Computed values

crystal, symmetry, case, functional, remark, result
acac* + O* → CH3C(O)CHC(CH2)O* + OH* on the Ru(0001) surface, -, acac: acetylacetonate, RPBE//rev-vdW-DF2, not checked against measurements, reaction energy for separately adsorbed reactants and products 0.25 eV
amorphous InGaZnO4, -, "O atom (bonded to 2 In and 2 Zn; 3.80 Å from the defect) at an O vacancy holding one H (charge -1; as H on metal; the missing O was bonded to 3 In and 1 Zn; nearest metals Zn at 1.6 Å, In at 2.0 Å, In at 2.3 Å, In at 2.5 Å and Ga at 3.6 Å)", LAK on r²SCAN geometries, "such values missed their lab check; a learned potential made the glass; metals trap two of the electrons, and in HSE06 such forms are almost never as stable as charge +1", nuclear quadrupole coupling constant C_Q of ¹⁷O -1.32 MHz
Si vacancy on the Hf/Si-terminated (101) surface of CuAl2-type Hf2Si, -, "ideal cut, lowest-energy termination", RPBE + transition-state theory with r²SCAN vibrations, the same calculation in r2SCAN missed its lab check on pure metals' adatoms; this ideal face wouldn't be stable in equilibrium, "log10 of the defect diffusivity perpendicular to [-1-11] in cm²/s at 300 °C -24.8; log10 of the surface diffusion coefficient for mass transport times layer thickness, δD_s in cm³/s, at 100 °C across [-1-11] for the stoichiometric crystal -64.5; log10 of the surface diffusion coefficient for mass transport times layer thickness, δD_s in cm³/s, at 300 °C across [-1-11] for the stoichiometric crystal -45.0; log10 of the surface diffusion coefficient for mass transport times layer thickness, δD_s in cm³/s, at 400 °C across [-1-11] for the stoichiometric crystal -39.6"
clean (110) facet of Mo, -, "reaction MoCl5 → MoCl4* + Cl* at a full inhibitor layer of phenol (bound by phenol → C6H5O* + ½ H2; 2.6 per nm²), 1.54 nm² cell", rev-vdW-DF2//r²SCAN+rVV10, not checked against measurements, "ETS relative to the separated reactants -0.57 eV; reaction energy to the adsorbed products, relative to the separated reactants -0.64 eV"
amorphous SiO2 film surface with an areal OH density of 4.1/nm², -, "reaction O-H* + Ru(acac)3 → O-Ru(acac)2* + Hacac (Ru(acac)3 = tris(acetylacetonato)ruthenium) at a full inhibitor layer of acetic acid (bound by AcOH + OH* → C2H3O2* + H2O; 3.4 per nm²), 1.45 nm² cell, gas at 10 Pa", transition-state theory on rev-vdW-DF2//r²SCAN+rVV10, not checked against measurements; an unconfirmed saddle; one patch of a glass that a learned potential made; the slab has a lower form; with estimated vibrations, "log kb (base 10, backward reaction, s⁻¹) at 250 °C 7.7; log10 of the reaction probability per impingement at T = 250 °C -23.1"
clean Cu(111) single-crystal surface, -, "ordered monolayer of the thiol C12H10S (R-SH → RS* + ½ H2, R = biphenyl-4-yl), 5.21 molecules per nm², 2 per cell", rev-vdW-DF2, not checked against measurements; without the metal adatoms that real thiolates bind, reaction energy per molecule relative to the uncoated surface and gas-phase molecules (negative = favorable) -1.26 eV; area-normalized reaction energy with respect to the uncoated substrate and the vapor (negative values favorable) -6.6 eV/nm²
Nd-substituted anatase TiO2 with 2 Nd on the Ti sublattice and 1 vacancy on the O sublattice per 12 f.u., -, "lowest arrangement found, stress-free, space group P1", HSE06 on r²SCAN+rVV10 geometries, not checked against measurements; the anatase cell is partly reconstructed; 4f levels left out, theoretical band gap 4.55 eV
zinc-blende Si0.5Ge0.5, F-43m, "Si vacancy defect, an ordered alloy, net spin 2 μB at charge 0 and 3 μB at charge -1, in a metastable form at charge 0", DD-r²SCAN, the spin is unsure; such values missed their lab check, "E_rel (q = 0, from the q = -1 geometry) 0.07 eV; Huang–Rhys factor in charge state 0, starting from the geometry of charge state -1 7.3; energy of the effective phonon mode at charge 0, 1D configuration coordinate for the 0/-1 transition 10 meV; E_rel (q = -1, from the q = 0 geometry) 0.11 eV; Huang–Rhys factor in charge state -1, starting from the geometry of charge state 0 9.4; energy of the effective phonon mode at charge -1, 1D configuration coordinate for the 0/-1 transition 11 meV"